DFT-HSE06 predicts that hexagonal InNiBa (space group P6_3/mmc, #194) has a DOS within ~0.2 eV of E_F of 0.650 states/eV per atom.

HISS predicts that hexagonal niobium monoselenide (space group P6_3/mmc, #194) has a DOS within ~0.2 eV of E_F of 0.561 states/eV per atom and an average Fermi velocity of 6.433 10⁵ m/s.